An ordered monolayer of the phosphonic acid C6H6F9O3P (R-PO(OH)2 → RPO3H* + H*, R = 1H,1H,2H,2H-perfluorohexyl, H* on a surface anion) on bare wurtzite ZnO(10-10) (2.98 molecules per nm², 1 per cell) was studied in optB88-vdW on rev-vdW-DF2 geometries (remark: not checked against measurements), where its per-molecule reaction energy ΔEr (from the uncoated surface and gaseous reactant, ΔEr < 0 favorable) equals -4.15 eV.
An ordered monolayer of the carboxylic acid C7H6O2 (R-COOH → RCOO* + H*, R = phenyl, H* on a surface anion) on clean AlN(10-10) (2.59 molecules per nm², 2 per cell) was studied in BEEF-vdW on rev-vdW-DF2 geometries (remark: not checked against measurements), where its per-molecule reaction energy ΔEr (from the uncoated surface and gaseous reactant, ΔEr < 0 favorable) equals -4.54 eV.
An ordered monolayer of the thiol C18H38S (R-SH → RS* + ½ H2, R = octadecyl) on clean RuAl(110) (3.19 molecules per nm², 2 per cell) was studied in BEEF-vdW on rev-vdW-DF2 geometries (remark: not checked against measurements; r2SCAN+rVV10's magnetism here may be an artefact), where its per-molecule reaction energy ΔEr (from the uncoated surface and gaseous reactant, ΔEr < 0 favorable) equals -2.92 eV and its bare-substrate work function equals 4.91 eV.
An ordered monolayer of the alkene C10H20 (Ge-H* + R-CH=CH2 → Ge-CH2CH2R*, R = octyl) on H-terminated Ge(111) (one H per surface Ge atom) (4.81 molecules per nm², 2 per cell) was studied in r2SCAN+rVV10 on rev-vdW-DF2 geometries (remark: not checked against measurements), where its per-molecule reaction energy ΔEr (from the uncoated surface and gaseous reactant, ΔEr < 0 favorable) equals -2.07 eV.
An ordered monolayer of the amine C12H27N (R-NH2 → RNH2*, R = dodecyl) on clean rutile TiO2(110) (5.23 molecules per nm², 2 per cell) was studied in r2SCAN+rVV10 on rev-vdW-DF2 geometries (remark: not checked against measurements; sensitive to the slab's thickness; not every molecule is bonded to the surface), where its per-molecule reaction energy ΔEr (from the uncoated surface and gaseous reactant, ΔEr < 0 favorable) equals -1.97 eV.
An ordered monolayer of the carboxylic acid C8H8O2 (R-COOH → RCOO* + ½ H2, R = benzyl) on bare Ta(110) (3.72 molecules per nm², 2 per cell) was studied in BEEF-vdW on rev-vdW-DF2 geometries (remark: not checked against measurements; a carboxylate has bent over, and binds through its carbon too), where its per-molecule reaction energy ΔEr (from the uncoated surface and gaseous reactant, ΔEr < 0 favorable) equals -3.29 eV.
An ordered monolayer of the amine C18H39N (R-NH2 → RNH2*, R = octadecyl) on adsorbate-free Au(111) surface (4.58 molecules per nm², 1 per cell) was studied in rev-vdW-DF2 (remark: not checked against measurements; without the herringbone reconstruction), where its per-molecule reaction energy ΔEr (from the uncoated surface and gaseous reactant, ΔEr < 0 favorable) equals -1.89 eV, its grafting energy per unit area from the vapour onto the ungrafted surface (negative = favourable) equals -8.7 eV/nm² and its bare-substrate work function equals 5.44 eV.
An ordered monolayer of the phosphonic acid C6H7O3P (R-PO(OH)2 → RPO3H* + ½ H2, R = phenyl) on adsorbate-free Ni(111) surface (4.81 molecules per nm², 2 per cell) was studied in optB88-vdW on rev-vdW-DF2 geometries (remark: not checked against measurements), where its per-molecule reaction energy ΔEr (from the uncoated surface and gaseous reactant, ΔEr < 0 favorable) equals -1.98 eV.
An ordered monolayer of the alcohol C10H5F17O (R-OH → RO* + H*, R = 1H,1H,2H,2H-perfluorodecyl, H* on a surface anion) on clean rutile GeO2(110) (3.74 molecules per nm², 2 per cell) was studied in BEEF-vdW on rev-vdW-DF2 geometries (remark: not checked against measurements; sensitive to the slab's thickness; protons moved, so the layer isn't quite the equation's product), where its per-molecule reaction energy ΔEr (from the uncoated surface and gaseous reactant, ΔEr < 0 favorable) equals -1.87 eV.
Within rev-vdW-DF2, an ordered monolayer of the alcohol C8H18O (R-OH → RO* + ½ H2, R = octyl) on clean TiN(100) (3.2 molecules per nm², 2 per cell) (remark: not checked against measurements) is found to have a per-molecule reaction energy ΔEr (from the uncoated surface and gaseous reactant, ΔEr < 0 favorable) of -1.81 eV, a grafting energy per unit area from the vapour onto the ungrafted surface (negative = favourable) of -5.8 eV/nm² and a bare-substrate work function of 3.19 eV.